Computed values

Within LAK on r2SCAN geometries, an O atom (bonded to 3 In and 1 Zn; 2.97 Å from the defect) at interstitial H (charge -1; as H on metal; nearest metals In at 2.0 Å, In at 2.0 Å, In at 2.5 Å, In at 3.0 Å and Zn at 3.1 Å) in amorphous indium gallium zinc oxide with an atomic ratio of In:Ga:Zn = 10:1:1 (remark: such values missed their lab check; a learned potential made the glass; usually not the lowest form at this charge) is found to have a ¹⁷O C_Q of 2.48 MHz. Within r2SCAN-D4//ωB97X-D3(BJ), the product complex of the gas-phase reaction Zr(N(CH3)2)4 + SiH3OH → Zr(N(CH3)2)3(OSiH3) + HN(CH3)2 (singlet; second reactant: a molecular model of a lone silanol, in its smallest model; surface modeled: silica) (remark: not checked against measurements) is found to have a H − H(separated reactants) at 298 K of -151.9 kJ mol⁻¹.